DFT results

We ran HSE06 on r2SCAN geometries on Mn-substituted 3C-SiC (F-43m) at a doping level of 1.5×10²¹ atoms/cm³ (3.12% of Si lattice positions) (periodic neutral impurities, r2SCAN lattice of the undoped host, spin-orbit coupling neglected) (remark: not checked against measurements) and found that its calculated centroid of the second-lowest majority-spin Mn-d-derived gap state relative to E_VBM is 1.86 eV, its calculated bottom of the second-lowest majority-spin Mn d level in the gap (above the valence band edge) is 1.86 eV, its calculated top of the second-lowest majority-spin Mn d level in the gap (above the valence band edge) is 1.86 eV, its percentage occupation of the second-lowest majority-spin Mn d-derived level in the band gap is 0.0 % and its share on Mn of the second-lowest majority-spin Mn d level in the gap is 38 %.